{"formula": "Ga2AlP3 (100)", "sg": "I-4m2", "case": "5.8 Å thick layer", "xc": "PBEsol", "conduction band minimum below the vacuum level [eV]": 5.16}
{"formula": "AlB3N2P2 (010)", "sg": "Cm", "case": "6.1 Å thick layer", "xc": "HSE06@PBE", "conduction band minimum below the vacuum level [eV]": 3.51}
{"formula": "Ga3AlPAs3", "sg": "Cm", "case": "(010) surface, 6.0 Å film", "xc": "PBEsol", "conduction band minimum below the vacuum level [eV]": 4.99}
{"formula": "SnHfO3", "case": "sheet", "xc": "PBEsol", "conduction band minimum below the vacuum level [eV]": 2.04}
{"formula": "Sn5ZnO6", "sg": "Pm", "case": "2D form, thickness 1 layer", "xc": "PBE+D3(BJ)", "remark": "doubtful", "conduction band minimum below the vacuum level [eV]": 2.48}
{"formula": "ordered Ge0.5Si0.5O2 (100)", "sg": "Pmn2_1", "case": "7.0 Å thick layer", "xc": "HSE06@PBE", "conduction band minimum below the vacuum level [eV]": 5.43}
{"formula": "WZ GaAs (10-10)", "case": "14.1 Å thick layer", "xc": "PBEsol", "conduction band minimum below the vacuum level [eV]": 4.29, "experiment": "GaAs (F-43m): electron affinity = 4.07 eV (p-type)"}
{"formula": "CdF2", "case": "slab model of the (111) surface, thickness ≈ 10 Å, Cl substituted for the outermost F", "xc": "HSE06@PBE", "conduction band minimum below the vacuum level [eV]": 5.03}
{"formula": "ordered GaP0.2As0.8 (11-20)", "sg": "R3m", "case": "8.1 Å thick layer", "xc": "r2SCAN+D3(BJ)-ATM", "conduction band minimum below the vacuum level [eV]": 3.92}
{"formula": "Sn3Ge3SeS2Te3 (010)", "sg": "Cm", "case": "6.2 Å thick layer", "xc": "revPBE", "conduction band minimum below the vacuum level [eV]": 3.69}
{"formula": "HgGeNAs", "sg": "P3m1", "case": "(11-20) surface, 7.7 Å film", "xc": "PBE", "conduction band minimum below the vacuum level [eV]": 4.25}
{"formula": "ScInO3 (11-20)", "sg": "R3c", "case": "10.8 Å thick layer", "xc": "LDA", "conduction band minimum below the vacuum level [eV]": 4.90}